| Formula | Space group | Case | measured | Functional | Result |
|---|---|---|---|---|---|
| TlHf2Te6 | Amm2 | - | - | r2SCAN+rVV10 | density ρ 7.99 g/cc; formation energy ΔEcp relative to the most competing phases 28 meV per atom; cohesion energy 4.11 eV/atom; total density of states (TDOS) at EF 0.10 per eV per atom |
| FeCr(BO3)2 | R-3 | - | - | r2SCAN+U | density ρ 4.24 g/cc |
| KCr2F6 | Cm | - | - | r2SCAN+U | density ρ 3.36 g/cc; formation energy ΔEcp relative to the most competing phases 16 meV per atom |
| Ba2VSi2O8 | P4bm | - | - | r2SCAN+U | density ρ 4.48 g/cc; formation energy ΔEcp relative to the most competing phases -11 meV per atom |
| LiMgAlF6 | P-31c | - | - | DFT-r2SCAN | density ρ 3.32 g/cc; formation energy ΔEcp relative to the most competing phases 31 meV per atom; cohesion energy 5.04 eV/atom |
| Ta5SnSi2 | Fmmm | - | - | DFT-r2SCAN | density ρ 13.34 g/cc; formation energy ΔEcp relative to the most competing phases 50 meV per atom; cohesion energy 6.97 eV/atom; total density of states (TDOS) at EF 0.46 per eV per atom |
| Lu2RhAu3In2 | P-4m2 | - | - | DFT-r2SCAN | density ρ 13.55 g/cc; formation energy ΔEcp relative to the most competing phases 71 meV per atom; cohesion energy 4.35 eV/atom; total density of states (TDOS) at EF 0.44 per eV per atom |
| LiZrFe4Co6 | P4/mmm | - | - | DFT-PBE | density ρ 7.61 g/cc; formation energy ΔEcp relative to the most competing phases 78 meV per atom; cohesion energy 4.85 eV/atom; total density of states (TDOS) at EF 0.38 per eV per atom |
| V2O5 | I213 | - | V2O5 (Pmmn): cohesive energy 5.56 eV per atom; V2O5 (orthorhombic, Pmmn): density 3.36 g/cm³ | DFT-r2SCAN | density ρ 1.49 g/cc; formation energy ΔEcp relative to the most competing phases 72 meV per atom; cohesion energy 5.77 eV/atom |
| Si2H5O(OH) | Cc | - | - | r2SCAN+D4 | density ρ 1.38 g/cc |
| Fr2Sr2BiAs | Pmma | - | - | r2SCAN+rVV10 | density ρ 5.47 g/cc; formation energy ΔEcp relative to the most competing phases 10 meV per atom |
| SrSiF6 | R-3 | - | - | DFT-PBE | density ρ 2.82 g/cc; cohesion energy 5.14 eV/atom |
| BaZrSiO5 | C2/c | - | - | DFT-r2SCAN | density ρ 4.86 g/cc; formation energy ΔEcp relative to the most competing phases 45 meV per atom; cohesion energy 6.71 eV/atom |
| SrB2C2 | I4/mcm | no spin | - | DFT-r2SCAN | density ρ 3.72 g/cc; cohesion energy 6.25 eV/atom |
| NiPtO2(OH)2 | Fdd2 | - | - | r2SCAN+U | density ρ 8.03 g/cc |
| LiFeScSe3 | P6322 | - | - | r2SCAN+rVV10 | density ρ 4.94 g/cc; formation energy ΔEcp relative to the most competing phases 62 meV per atom; cohesion energy 4.43 eV/atom |
| VMoO5 | P4/n | - | - | r2SCAN+U+rVV10 | density ρ 4.25 g/cc; formation energy ΔEcp relative to the most competing phases 5 meV per atom |
| HfNi6Si | P4/mmm | - | - | DFT-r2SCAN | density ρ 10.09 g/cc; formation energy ΔEcp relative to the most competing phases 22 meV per atom; cohesion energy 5.31 eV/atom; total density of states (TDOS) at EF 0.29 per eV per atom |
| Li12Mg17 | I-43m | - | - | DFT-r2SCAN | density ρ 1.38 g/cc; formation energy ΔEcp relative to the most competing phases 25 meV per atom; cohesion energy 1.69 eV/atom; total density of states (TDOS) at EF 0.42 per eV per atom |
| ThNiSn | F-43m | - | - | DFT-r2SCAN | density ρ 9.63 g/cc; formation energy ΔEcp relative to the most competing phases -107 meV per atom; cohesion energy 5.35 eV/atom |
| Li2EuYbSb2 | Pmn21 | - | - | DFT-r2SCAN | density ρ 6.47 g/cc; formation energy ΔEcp relative to the most competing phases 7 meV per atom; cohesion energy 3.15 eV/atom; total density of states (TDOS) at EF 0.24 per eV per atom |
| CaCu3Mn4O12 | Im-3 | - | - | PBE+U | density ρ 5.26 g/cc; total density of states (TDOS) at EF 0.21 per eV per atom |
| CaCo2RhB2 | Cmmm | - | - | DFT-r2SCAN | density ρ 6.86 g/cc; formation energy ΔEcp relative to the most competing phases 55 meV per atom; cohesion energy 5.26 eV/atom; total density of states (TDOS) at EF 0.32 per eV per atom |
| Na3InP2 | I-42d | - | - | DFT-r2SCAN | density ρ 2.95 g/cc; formation energy ΔEcp relative to the most competing phases 22 meV per atom; cohesion energy 2.58 eV/atom |
| NiPt2In6 | I4/mmm | - | - | DFT-r2SCAN | density ρ 9.93 g/cc; formation energy ΔEcp relative to the most competing phases 7 meV per atom; cohesion energy 3.84 eV/atom; total density of states (TDOS) at EF 0.39 per eV per atom |
| RbFeCl3 | C2/c | - | - | r2SCAN+U+rVV10 | density ρ 3.26 g/cc; formation energy ΔEcp relative to the most competing phases -18 meV per atom |
| SrUAu6Si2 | P4mm | - | - | DFT-PBE | density ρ 12.22 g/cc; formation energy ΔEcp relative to the most competing phases 54 meV per atom; cohesion energy 3.88 eV/atom; total density of states (TDOS) at EF 0.75 per eV per atom |
| BeMnSiO4 | Cc | - | - | r2SCAN+U | density ρ 3.39 g/cc |
| TiN | P63/mmc | - | TiN (NaCl type, Fm-3m): density 5.44 g/cm³; TiN (cubic, Fm-3m): cohesive energy 6.63 eV per atom (atomization energy from thermochemical data at 298 K) | DFT-r2SCAN | density ρ 5.35 g/cc; formation energy ΔEcp relative to the most competing phases 70 meV per atom; cohesion energy 6.61 eV/atom; total density of states (TDOS) at EF 0.37 per eV per atom |
| CoCrVO7 | P1 | - | - | r2SCAN+U | density ρ 3.44 g/cc; formation energy ΔEcp relative to the most competing phases 66 meV per atom |
| Y2B4O8(C2O4) | P-1 | - | - | DFT-r2SCAN | density ρ 2.99 g/cc; formation energy ΔEcp relative to the most competing phases 97 meV per atom; cohesion energy 6.67 eV/atom |
| LuNi3B2 | P6/mmm | - | - | DFT-r2SCAN | density ρ 9.63 g/cc; formation energy ΔEcp relative to the most competing phases 42 meV per atom; cohesion energy 5.61 eV/atom; total density of states (TDOS) at EF 0.62 per eV per atom |